First-principles data

YbRhIn5 [P4/mmm], neutral C interstitial, 28-atom cell, from the pure elements by DFT (PBEsol) -> formation energy 2.22 eV
AlGa₆PAs₆ [No. 160], neutral Ga vacancy (site 3 of 6), 42-atom cell, from the pure elements by MACE-MPA-0 (machine-learned potential) -> formation energy 2.71 eV
Sc2PAs [P63/mmc], neutral Sc vacancy, 32-atom cell, from the pure elements by DFT (r2SCAN) -> formation energy 6.10 eV
Al₃Cu₃Ir₂ [No. 156], neutral Cu vacancy (next to 4 Al, 3 Cu and 4 Ir), 32-atom cell, from the pure elements by DFT (PBEsol) (remark: doubtful: a reported test of magnetic order or of stability may not show what is said of it) -> formation energy 0.28 eV